Calculated properties

compound	symmetry	system	method	remark	net spin on the atom (in its Voronoi cell) [electrons]
bixbyite In2O3	Ia-3	Ru on In's site, charge +1, spin 1, on the In site with 6 O at a mean 2.18 Å, about Ci symmetry, nucleus: Ru with 6 O at 1.97 to 2.05 Å, part of the defect and with the most spin	PBEsol on HSE06 geometries	-	1.440
monoclinic ZrO2	P21/c	Hg on Zr's site, charge -1, spin 1/2, about C1 symmetry, nucleus: Hg with 6 O at 2.12 to 2.43 Å, part of the defect, 2.2 Å from the atom with the most spin	PBEsol on HSE06 geometries	this charge is never the stable one	0.197